Simulation summary

Formula; Symmetry; Method; Remark; Result
K₂YBiS₄; P2/m; r2SCAN+D3(BJ); doubtful; directionally averaged hole effective mass (harmonic mean) 0.920 m0
LuMn₂Ge₂; Fmmm; DFT (PBEsol); -; "lattice parameter a 5.428 angstrom; b 5.430 angstrom; c 10.60 angstrom; volumetric mass density 9.147 g cm⁻³; ⟨dNN⟩ 2.500 angstrom; Mn–neighbour distance averaged over the 4 closest atoms 2.378 angstrom"